Computed values

Crystal & Space group & System & Theory & Remark & Result \\
\hline
WNiB & I4/mcm, #140 & randomly mixed alloy & DFT-r2SCAN & - & mixing enthalpy 147.6 meV atom⁻¹; regular-solution interaction parameter 0.886 eV per shared site; ρ 13.19 g/cm3; volume in excess of the Vegard's law prediction 3.4 % \\
Pd$_{0.133}$Zn$_{0.867}$S & F$\bar{4}$3m, #216 & randomly mixed alloy & DFT-r2SCAN & - & mixing enthalpy 49.1 meV atom⁻¹; regular-solution interaction parameter 0.850 eV per shared site; net spin magnetic moment per atom 0.03 μB per atom; ρ 4.39 g/cm3; volume in excess of the Vegard's law prediction -0.5 % \\
Ti$_{0.75}$Cr$_{0.25}$N & Fm$\bar{3}$m, #225 & randomly mixed alloy & DFT-r2SCAN & - & mixing enthalpy 36.1 meV atom⁻¹; regular-solution interaction parameter 0.385 eV per shared site; ρ 5.59 g/cm3; volume in excess of the Vegard's law prediction 0.3 % \\
Co$_{0.5}$Ni$_{0.5}$TiO$_{3}$ & R$\bar{3}$, #148 & randomly mixed alloy & r²SCAN+U & - & mixing enthalpy 1.0 meV atom⁻¹; regular-solution interaction parameter 0.021 eV per shared site; net spin magnetic moment per atom 0.00 μB per atom; ρ 5.02 g/cm3; volume in excess of the Vegard's law prediction 0.0 % \\
Zn$_{0.5}$Ni$_{0.5}$WO$_{4}$ & P2/c, #13 & randomly mixed alloy & r²SCAN+U & - & mixing enthalpy 0.6 meV atom⁻¹; regular-solution interaction parameter 0.015 eV per shared site; net spin magnetic moment per atom 0.00 μB per atom; ρ 7.91 g/cm3; volume in excess of the Vegard's law prediction 0.0 % \\
CuGa$_{0.125}$In$_{0.875}$Se$_{2}$ & I$\bar{4}$2d, #122 & randomly mixed alloy & DFT-r2SCAN & - & mixing enthalpy 2.5 meV atom⁻¹; regular-solution interaction parameter 0.091 eV per shared site; ρ 5.67 g/cm3; volume in excess of the Vegard's law prediction 0.0 % \\
Sr$_{0.514}$Pb$_{0.486}$Te & Fm$\bar{3}$m, #225 & randomly mixed alloy & r²SCAN+rVV10 & - & mixing enthalpy 15.4 meV atom⁻¹; regular-solution interaction parameter 0.124 eV per shared site; ρ 6.34 g/cm3; volume in excess of the Vegard's law prediction 0.5 % \\
InP$_{0.25}$V$_{0.75}$O$_{4}$ & Cmcm, #63 & randomly mixed alloy & DFT-r2SCAN & - & mixing enthalpy 5.4 meV atom⁻¹; regular-solution interaction parameter 0.174 eV per shared site; ρ 4.71 g/cm3; volume in excess of the Vegard's law prediction -0.1 % \\
Mg$_{0.375}$Zn$_{0.625}$GeO$_{3}$ & R$\bar{3}$, #148 & randomly mixed alloy & DFT-r2SCAN & - & mixing enthalpy -1.0 meV atom⁻¹; regular-solution interaction parameter -0.021 eV per shared site; ρ 5.78 g/cm3; volume in excess of the Vegard's law prediction 0.0 % \\
Ge0.104Sn0.896Se & Pnma & random alloy & r²SCAN+rVV10 & - & mixing enthalpy 2.4 meV atom⁻¹; regular-solution interaction parameter 0.051 eV per shared site; ρ 5.96 g/cm3; volume in excess of the Vegard's law prediction 0.2 % \\
AgCuZnSnS$_{4}$ & I$\bar{4}$2m, #121 & randomly mixed alloy & DFT-r2SCAN & - & mixing enthalpy 9.4 meV atom⁻¹; regular-solution interaction parameter 0.150 eV per shared site; ρ 4.71 g/cm3; volume in excess of the Vegard's law prediction -0.2 % \\
Ta0.5W0.5 & Im-3m & random alloy & DFT-r2SCAN & - & mixing enthalpy -72.1 meV atom⁻¹; regular-solution interaction parameter -0.288 eV per shared site; ρ 18.01 g/cm3; volume in excess of the Vegard's law prediction -0.8 % \\
CoZr$_{0.767}$Ga$_{0.233}$ & Pm$\bar{3}$m, #221 & randomly mixed alloy & DFT-r2SCAN & - & mixing enthalpy -10.2 meV atom⁻¹; regular-solution interaction parameter -0.114 eV per shared site; net spin magnetic moment per atom 0.40 μB per atom; ρ 7.83 g/cm3; volume in excess of the Vegard's law prediction 0.7 % \\
V$_{0.75}$W$_{0.25}$ & Im$\bar{3}$m, #229 & randomly mixed alloy & DFT-r2SCAN & - & mixing enthalpy -38.3 meV atom⁻¹; regular-solution interaction parameter -0.204 eV per shared site; ρ 10.04 g/cm3; volume in excess of the Vegard's law prediction 0.2 % \\
Zr$_{0.05}$W$_{0.95}$S$_{2}$ & R3m, #160 & randomly mixed alloy & r²SCAN+rVV10 & - & mixing enthalpy 14.4 meV atom⁻¹; regular-solution interaction parameter 0.908 eV per shared site; net spin magnetic moment per atom 0.00 μB per atom; ρ 7.41 g/cm3; volume in excess of the Vegard's law prediction -0.8 % \\
Sc$_{0.5}$Y$_{0.5}$B$_{2}$ & P6/mmm, #191 & randomly mixed alloy & DFT-r2SCAN & - & mixing enthalpy 34.6 meV atom⁻¹; regular-solution interaction parameter 0.415 eV per shared site; ρ 4.40 g/cm3; volume in excess of the Vegard's law prediction 0.6 % \\
Ca2Ga1.5Al0.5O5 & Ima2 & random alloy & DFT-r2SCAN & - & mixing enthalpy 2.1 meV atom⁻¹; regular-solution interaction parameter 0.051 eV per shared site; ρ 4.32 g/cm3; volume in excess of the Vegard's law prediction 0.1 % \\
Ca$_{0.375}$Y$_{0.625}$TiO$_{3}$ & Pnma, #62 & randomly mixed alloy & r²SCAN+U & - & mixing enthalpy -1.2 meV atom⁻¹; regular-solution interaction parameter -0.025 eV per shared site; net spin magnetic moment per atom 0.12 μB per atom; ρ 4.82 g/cm3; volume in excess of the Vegard's law prediction 0.2 % \\
Fe$_{0.75}$V$_{1.25}$O$_{3}$ & R$\bar{3}$c, #167 & randomly mixed alloy & r²SCAN+U & - & mixing enthalpy 6.6 meV atom⁻¹; regular-solution interaction parameter 0.071 eV per shared site; ρ 5.02 g/cm3; volume in excess of the Vegard's law prediction 0.1 % \\
Cu$_{2}$ZnSi$_{0.125}$Ge$_{0.875}$S$_{4}$ & Pmn2$_{1}$, #31 & randomly mixed alloy & DFT-r2SCAN & - & mixing enthalpy 0.4 meV atom⁻¹; regular-solution interaction parameter 0.028 eV per shared site; ρ 4.36 g/cm3; volume in excess of the Vegard's law prediction 0.0 % \\
Ag$_{0.033}$Be$_{0.967}$Se & F$\bar{4}$3m, #216 & randomly mixed alloy & DFT-r2SCAN & Its Ag was calculated without spin, though such an ion may have a moment. In our three tests the state with spin was the lower, so these values may be a wrong state's & mixing enthalpy 17.4 meV atom⁻¹; regular-solution interaction parameter 1.080 eV per shared site; ρ 4.34 g/cm3; volume in excess of the Vegard's law prediction 0.0 % \\
Bi$_{0.5}$Al$_{3.5}$C$_{3}$ & R$\bar{3}$m, #166 & randomly mixed alloy & DFT-r2SCAN & The cell didn't keep the structure that is given, since its atoms moved up to 0.9 Å from their sites, so its values are those of a distorted form & mixing enthalpy 125.7 meV atom⁻¹; regular-solution interaction parameter 2.012 eV per shared site; ρ 4.30 g/cm3; volume in excess of the Vegard's law prediction 3.3 % \\
Ag$_{1.5}$Cu$_{0.5}$O & Pn$\bar{3}$m, #224 & randomly mixed alloy & DFT-r2SCAN & - & mixing enthalpy -11.3 meV atom⁻¹; regular-solution interaction parameter -0.091 eV per shared site; ρ 7.03 g/cm3; volume in excess of the Vegard's law prediction 0.0 % \\
Zn$_{0.114}$Hg$_{0.886}$Te & F$\bar{4}$3m, #216 & randomly mixed alloy & r²SCAN+rVV10 & - & mixing enthalpy 3.5 meV atom⁻¹; regular-solution interaction parameter 0.069 eV per shared site; ρ 7.66 g/cm3; volume in excess of the Vegard's law prediction -0.2 % \\
TiSe$_{0.062}$O$_{1.938}$ & Pbca, #61 & randomly mixed alloy & DFT-r2SCAN & - & mixing enthalpy 53.5 meV atom⁻¹; regular-solution interaction parameter 2.652 eV per shared site; ρ 4.18 g/cm3; volume in excess of the Vegard's law prediction 0.7 % \\
Ba$_{2}$Mn$_{0.5}$Zn$_{0.5}$ReO$_{6}$ & Fm$\bar{3}$m, #225 & randomly mixed alloy & r²SCAN+U & - & mixing enthalpy -0.6 meV atom⁻¹; regular-solution interaction parameter -0.026 eV per shared site; net spin magnetic moment per atom 0.15 μB per atom; ρ 7.57 g/cm3; volume in excess of the Vegard's law prediction 0.2 % \\
BaZr$_{0.5}$Si$_{0.5}$(PO$_{4}$)$_{2}$ & C2/m, #12 & randomly mixed alloy & DFT-r2SCAN & - & mixing enthalpy 18.0 meV atom⁻¹; regular-solution interaction parameter 0.863 eV per shared site; ρ 3.89 g/cm3; volume in excess of the Vegard's law prediction 0.3 % \\
Sc0.938In0.062N & Fm-3m & random alloy & DFT-r2SCAN & - & mixing enthalpy 8.4 meV atom⁻¹; regular-solution interaction parameter 0.291 eV per shared site; ρ 4.59 g/cm3; volume in excess of the Vegard's law prediction 0.0 % \\
Co$_{2}$Fe$_{0.5}$Zr$_{0.5}$Al & Fm$\bar{3}$m, #225 & randomly mixed alloy & DFT-r2SCAN & - & mixing enthalpy 58.8 meV atom⁻¹; regular-solution interaction parameter 0.941 eV per shared site; ρ 7.20 g/cm3; volume in excess of the Vegard's law prediction -0.3 % \\
AgGa$_{0.875}$Al$_{0.125}$Se$_{2}$ & I$\bar{4}$2d, #122 & randomly mixed alloy & DFT-r2SCAN & - & mixing enthalpy 0.3 meV atom⁻¹; regular-solution interaction parameter 0.013 eV per shared site; ρ 5.52 g/cm3; volume in excess of the Vegard's law prediction 0.0 % \\
Ag$_{2}$Zn$_{0.25}$Fe$_{0.75}$SiS$_{4}$ & Pc, #7 & randomly mixed alloy & DFT-r2SCAN & - & mixing enthalpy 0.1 meV atom⁻¹; regular-solution interaction parameter 0.003 eV per shared site; net spin magnetic moment per atom 0.00 μB per atom; ρ 4.29 g/cm3; volume in excess of the Vegard's law prediction 0.0 % \\
Ge0.733In0.267Te & Fm-3m & random alloy & r²SCAN+rVV10 & The cell didn't keep the structure that is given, since the atoms of one kind of site moved 0.13 Å together, so its values are those of a distorted form & mixing enthalpy 3.1 meV atom⁻¹; regular-solution interaction parameter 0.032 eV per shared site; ρ 6.32 g/cm3; volume in excess of the Vegard's law prediction 2.6 % \\